Computed values

the Co2FeO4 (011) surface (space group Imma, orthorhombic) (top layer a half-occupied layer of Fe, then Co, from the bulk band edges) was studied in r2SCAN+U, where its ionization potential equals 4.24 eV. the Pd7Ga3 (010) surface (space group C2/m, monoclinic) (top layer Pd7Ga3, then Pd7Ga3) was studied in r2SCAN, where its scalar surface stress ½ Tr f (positive if tensile) equals 2.1 N/m. Within r2SCAN with HSE06 band edges, Ba-site La in BaMoO3(SeO3) (space group P21/c, monoclinic) (remark: further charges may be stable) is found to have an unpaired electron number in the q = +1 state of 0.00 and an unpaired electron number in the q = 0 state of 1. An As monovacancy in ZnSnAsP (space group I212121, orthorhombic) was studied in DD-RSH-CAM, where its (+/0) charge transition level above the VBM equals 0.46 eV, its (+/0) charge transition level below the CBM equals 0.75 eV, its (0/−) charge transition level above the VBM equals 0.71 eV and its (0/−) charge transition level below the CBM equals 0.51 eV. the ordered In0.75Al0.25Sb (110) surface (space group P-43m, cubic) (top layer InAlSb2, then In2Sb2, from the bulk band edges) was studied in HSE06, where its ionization potential equals 4.98 eV. F-site S in Li2HfF6 (space group P-31m, trigonal) was studied in HSE06 (remark: further charges may be stable), where its (0/−) charge transition level above the VBM equals 5.21 eV and its (0/−) charge transition level below the CBM equals 4.69 eV. the ordered Hg0.4Cd0.4Zn0.2Se (1110) surface (space group I-4m2, tetragonal) (top layer Hg2Cd2ZnSe5, then Hg2Cd2ZnSe5, from the bulk band edges) was studied in HSE06, where its ionization potential equals 5.90 eV. Migration of the B interstitial in CdTe (charge state +3) was studied in HSE06 (remark: this method missed its lab check), where its E_m (3D) equals 1.24 eV.